{"formula": "B20 RuGe", "case": "temperature: 300, grain: 50", "xc": "Boltzmann equation in PET-MAD, on a structure that the potential relaxed and DFT didn't", "mean phonon thermal conductivity κ_ph at 300 K and 50 nm grain size from the Boltzmann transport equation with a machine-learned interatomic potential [W/m-K]": 3.98}
{"formula": "MgFeVMoO8", "sg": "P2/m", "case": "temperature: 300, grain: 50", "xc": "Boltzmann equation in PET-OMat, on a structure that the potential relaxed and DFT didn't", "mean phonon thermal conductivity κ_ph at 300 K and 50 nm grain size from the Boltzmann transport equation with a machine-learned interatomic potential [W/m-K]": 3.42}